First-principles data

Q: What does HSE06-D3(BJ) on r2SCAN+rVV10 geometries give for a parallel bilayer of BN in Ab Ab stacking (sites lettered from the bottom, anions in capitals) (remark: not checked against measurements; sensitive to the layer spacing, which this method didn't relax)?
A: The energy relative to Ab Bc stacking is 22.11 meV per unit cell.